Q: What does r2SCAN meta-GGA give for CuWMoAl [F-43m, #216]?
A: The bulk modulus is 206 GPa.

Task: estimate the GGA-PBEsol result for alpha-cristobalite GeO2 [P41212].
Answer: bulk modulus 20 GPa
As measured, GeO2 (tetragonal, P42/mnm) has a bulk modulus of 259 GPa.

Task: estimate the PET-OMAD-S (machine-learned potential) result for Ti3Ru2Os [P-3m1].
Answer: bulk modulus 215 GPa

Task: estimate the r2SCAN meta-GGA result for TiMoC [I4_1md, #109].
Answer: bulk modulus 203 GPa

Task: estimate the DFT-LDA result for zinc-blende InP [F-43m].
Answer: bulk modulus 71 GPa
In the lab, it shows a bulk modulus of 71 GPa (cubic).

Task: estimate the GGA-PBEsol result for CaCo2Ge2 [I4/mmm, #139].
Answer: bulk modulus 109 GPa

Q: What does DFT-LDA give for Ti2CN [P4/mmm, #123] (with the lattice vectors of Zr2CN)?
A: The bulk modulus is 84 GPa.

Task: estimate the GGA-PBEsol result for AlBNAs [R3m, #160].
Answer: bulk modulus 153 GPa